* Cl-terminated (-111) surface of monoclinic HfO2 with 9.2 Cl atoms per nm², reaction Hf* + DME(g) → Hf(DME)* (DME = 1,2-dimethoxyethane) at a top Hf atom (originally bonded to 4 O and 3 Cl), 1.31 nm² supercell: r2SCAN+rVV10 (remark: not checked against measurements; includes the strain of a crowded layer; may include a rearrangement of the surface) reaction energy of the ligand's uptake -1.42 eV
* F-covered amorphous Al2O3 (7.2 F atoms/nm²), reaction Al* + F* + HBr(g) → AlBr* + HF(g) at a top Al atom (originally bonded to 2 O and 2 F), 1.11 nm² supercell: r2SCAN+rVV10 (remark: not checked against measurements; one patch of a glass that a learned potential made; the surface is metastable, as it has a lower form) reaction energy of the ligand's uptake 0.25 eV
* (100) HfF4, reaction HfCl2* + F* + HCl(g) → HfCl3* + HF(g) at a top Hf atom (originally bonded to 6 F), 1.52 nm² supercell: ωB97M-V//r2SCAN+rVV10 (remark: not checked against measurements; a state may be metastable) reaction energy of the ligand's uptake 0.58 eV
* α-AlF3(01-12) with one extra AlF3 formula unit, reaction Al* + F* + SiH4(g) → AlH* + SiH3F(g) at the added Al atom (originally bonded to 5 F), 1.92 nm² supercell: rev-vdW-DF2//r2SCAN+rVV10 (remark: not checked against measurements) reaction energy of the ligand's uptake 0.51 eV